First-principles data

r²SCAN predicts that an O atom (bonded to 3 In and 1 Zn; 3.95 Å from the defect) at interstitial H (charge -1; as H on metal; nearest metals Zn at 1.8 Å, In at 1.9 Å, Zn at 2.3 Å, Zn at 2.9 Å and In at 3.5 Å) in amorphous oxide of In and Zn in the atomic ratio 2:1 (remark: not checked against measurements; a learned potential made the glass; usually not the lowest form at this charge; without the cell's charged background, about 0.2 eV higher per unit of positive charge; with the core hole its sign may differ) has an initial-state O 1s binding-energy shift (relative to its element's mean in the defect-free film) of 0.29 eV and an initial-state O 1s binding-energy shift (relative to the same atom without the defect) of 0.03 eV. r²SCAN predicts that an O atom (bonded to 1 Ga and 2 Zn; 2.69 Å from the defect) at interstitial H (charge +1; as a hydroxyl; nearest metals Ga at 2.3 Å, Zn at 2.5 Å, In at 2.6 Å, Ga at 3.0 Å and In at 3.2 Å) in amorphous In-Ga-Zn oxide (In:Ga:Zn = 2:3:1) (remark: not checked against measurements; a learned potential made the glass; without the cell's charged background, about 0.2 eV higher per unit of positive charge; with the core hole its sign may differ) has an initial-state O 1s binding-energy shift (relative to its element's mean in the defect-free film) of -0.72 eV and an initial-state O 1s binding-energy shift (relative to the same atom without the defect) of 0.10 eV. r²SCAN predicts that an O atom (bonded to 3 In; 3.78 Å from the defect) at interstitial H (charge +1; as a hydroxyl; nearest metals In at 2.5 Å, In at 2.5 Å, In at 2.6 Å, In at 2.9 Å and Ga at 3.0 Å) in amorphous oxide of In and Ga in the atomic ratio 2:1 (remark: not checked against measurements; a learned potential made the glass; without the cell's charged background, about 0.2 eV higher per unit of positive charge; with the core hole its sign may differ) has an initial-state O 1s binding-energy shift (relative to its element's mean in the defect-free film) of -0.49 eV and an initial-state O 1s binding-energy shift (relative to the same atom without the defect) of 0.10 eV. r²SCAN predicts that an O atom (bonded to 1 Ga and 2 Zn; 3.42 Å from the defect) at an O vacancy with one H 3.9 Å away (charge -1; as H on metal; the missing O was bonded to 3 Ga; the metals nearest to the vacant site are Ga at 1.3 Å, Ga at 1.5 Å, Zn at 1.8 Å, Zn at 3.2 Å and Zn at 3.3 Å) in amorphous oxide of Ga and Zn in the atomic ratio 1:1 (remark: not checked against measurements; a learned potential made the glass; metals trap two of the electrons; without the cell's charged background, about 0.2 eV higher per unit of positive charge; with the core hole its sign may differ) has an initial-state O 1s binding-energy shift (relative to its element's mean in the defect-free film) of -0.48 eV and an initial-state O 1s binding-energy shift (relative to the same atom without the defect) of -0.42 eV. r²SCAN predicts that an O atom (bonded to 2 Ga and 1 Zn; 2.84 Å from the defect) at an O vacancy (charge +2; the missing O was bonded to 2 Ga and 1 Zn; nearest metals Zn at 2.2 Å, Ga at 2.4 Å, Ga at 2.9 Å, Zn at 3.3 Å and Ga at 3.3 Å) in amorphous Ga-Zn oxide (Ga:Zn = 5:1) (remark: not checked against measurements; a learned potential made the glass; includes a lasting rearrangement of the glass; without the cell's charged background, about 0.2 eV higher per unit of positive charge; with the core hole its sign may differ) has an initial-state O 1s binding-energy shift (relative to its element's mean in the defect-free film) of 0.12 eV and an initial-state O 1s binding-energy shift (relative to the same atom without the defect) of 0.23 eV. r²SCAN predicts that an O atom (of a hydroxyl; neighbours Ga at 1.95 Å (which has 4 O), Zn at 1.98 Å (4 O); H at 1.002 Å; 1.0 Å from the defect) at interstitial H (charge +1; as a hydroxyl; nearest metals Ga at 2.3 Å, Zn at 2.3 Å, Zn at 2.7 Å, Ga at 2.8 Å and In at 3.0 Å) in amorphous InGaZnO4 of low density (5.53 g/cm³) (remark: not checked against measurements; a learned potential made the glass; without the cell's charged background, about 0.2 eV higher per unit of positive charge; with the core hole its sign may differ) has an initial-state O 1s binding-energy shift (relative to its element's mean in the defect-free film) of 0.67 eV and an initial-state O 1s binding-energy shift (relative to the same atom without the defect) of 0.69 eV. r²SCAN gives an O atom (bonded to 3 Ga; 4.00 Å from the defect) at an O vacancy holding two H (charge 0; as two H on metals; the missing O was bonded to 2 Ga and 1 Zn; nearest metals Ga at 1.7 Å, Zn at 1.8 Å, Ga at 2.1 Å, Ga at 3.0 Å and Ga at 3.3 Å) in amorphous oxide of Ga and Zn in the atomic ratio 2:1 (remark: not checked against measurements; a learned potential made the glass; with the core hole its sign may differ) an initial-state O 1s binding-energy shift (relative to its element's mean in the defect-free film) of 0.06 eV and an initial-state O 1s binding-energy shift (relative to the same atom without the defect) of 0.09 eV. r²SCAN gives an O atom (bonded to 2 In and 1 Ga; 2.57 Å from the defect) (the lower in shift of 2 such) at interstitial H (charge +1; as a hydroxyl; nearest metals In at 2.7 Å, In at 2.7 Å, In at 2.8 Å, Ga at 3.1 Å and In at 3.5 Å) in amorphous oxide of In and Ga in the atomic ratio 3:1 (remark: not checked against measurements; a learned potential made the glass; without the cell's charged background, about 0.2 eV higher per unit of positive charge; with the core hole its sign may differ) an initial-state O 1s binding-energy shift (relative to its element's mean in the defect-free film) of 0.00 eV and an initial-state O 1s binding-energy shift (relative to the same atom without the defect) of 0.13 eV. r²SCAN gives an O atom (bonded to 1 Ga and 2 Zn; to 1 In, 1 Ga and 2 Zn without the defect; 1.82 Å from the defect) at interstitial H (charge -1; as a hydroxyl; nearest metals Zn at 2.6 Å, Zn at 2.6 Å, Zn at 2.6 Å, Ga at 2.7 Å and Zn at 2.7 Å) in amorphous phase of In-Ga-Zn-O with 1:3:6 cation stoichiometry (remark: not checked against measurements; a learned potential made the glass; metals trap two of the electrons, and in HSE06 such forms are almost never as stable as charge +1; includes a lasting rearrangement of the glass; without the cell's charged background, about 0.2 eV higher per unit of positive charge; with the core hole its sign may differ) an initial-state O 1s binding-energy shift (relative to its element's mean in the defect-free film) of -0.09 eV and an initial-state O 1s binding-energy shift (relative to the same atom without the defect) of 0.06 eV. r²SCAN predicts that an O atom (bonded to 3 Ga; 2.29 Å from the defect) at interstitial H (charge +1; as a hydroxyl; nearest metals Ga at 2.4 Å, Ga at 2.4 Å, Ga at 2.8 Å, Zn at 2.9 Å and Ga at 3.0 Å) in amorphous phase of In-Ga-Zn-O with 1:4:1 cation stoichiometry (remark: not checked against measurements; a learned potential made the glass; without the cell's charged background, about 0.2 eV higher per unit of positive charge; with the core hole its sign may differ) has an initial-state O 1s binding-energy shift (relative to its element's mean in the defect-free film) of -0.28 eV and an initial-state O 1s binding-energy shift (relative to the same atom without the defect) of 0.07 eV. r²SCAN predicts that an O atom (bonded to 2 In and 2 Ga; 3.95 Å from the defect) at an O vacancy holding two H (charge +2; as one H on metal and a hydroxyl; the missing O was bonded to 2 In and 1 Ga; nearest metals In at 2.0 Å, In at 2.1 Å, Ga at 2.8 Å, Ga at 3.0 Å and Ga at 3.4 Å) in amorphous In-Ga-Zn oxide (In:Ga:Zn = 3:2:1) (remark: not checked against measurements; a learned potential made the glass; without the cell's charged background, about 0.2 eV higher per unit of positive charge; with the core hole its sign may differ) has an initial-state O 1s binding-energy shift (relative to its element's mean in the defect-free film) of 0.19 eV and an initial-state O 1s binding-energy shift (relative to the same atom without the defect) of -0.11 eV.